Calculated properties

With r²SCAN on HSE06 geometries, we obtain for Sc incorporated on the Hf sublattice next to N incorporated on the O sublattice in ZrHfO$_{4}$ (space group Pc) (polar orthorhombic phase, Hf and Zr in alternate (001) planes, charge +1, spin 1/2, on the O site with 2 Hf and 1 Zr at a mean 2.11 Å, about C1 symmetry, nucleus: Zr with 6 O at 2.04 to 2.24 Å and 1 N at 2.21 Å, 2.21 Å from the atom with the most spin) a C$_{Q}$(⁹¹Zr) of 24.9 MHz and a site spin magnetisation (Voronoi-cell integration) of -0.011 electrons.
With HSE06 hybrid DFT, we obtain for Sc incorporated on the Zr sublattice next to C incorporated on the O sublattice in baddeleyite (ZrO$_{2}$) (charge +1, spin 1, on the O site with 3 Zr at a mean 2.09 Å, about C1 symmetry, nucleus: Zr with 6 O at 2.04 to 2.33 Å and 1 C at 2.46 Å, 2.46 Å from the atom with the most spin) (remark: the sign means little, as η is near 1) a C$_{Q}$(⁹¹Zr) of -38.3 MHz and an asymmetry parameter of the electric-field-gradient (EFG) tensor of 0.94.
With HSE06 hybrid DFT, we obtain for La on Zr's site next to La on Zr's site in ZrSiO4 (space group I41/amd) (charge +2, spin 2, about C2 symmetry, nucleus: Zr with 8 O at 2.05 to 2.30 Å, 2.11 Å from the atom with the most spin, mean of 2 alike) (remark: the defect's images may have set the spin's place) a C$_{Q}$(⁹¹Zr) of 20.2 MHz, an asymmetry parameter of the electric-field-gradient (EFG) tensor of 0.77, a site spin magnetisation (Voronoi-cell integration) of -0.016 electrons, a spin-up minus spin-down s occupation in the atom's PAW sphere of -0.003 electrons, a p-projected spin magnetization within the atom's PAW sphere of -0.001 electrons and a d-orbital spin population in the atom's PAW sphere of -0.012 electrons.